Simulation summary

Compound & Symmetry & Case & Functional & Lowest zone-center optical phonon frequency (negative if imaginary) [1/cm] \\
\hline
TiS2 & P42/mnm & at 6 GPa & HISS & -38.18 \\
Pd8TeS & P-4 & -2.4% biaxial strain in the (001) plane & DFT-PBEsol & 62.13 \\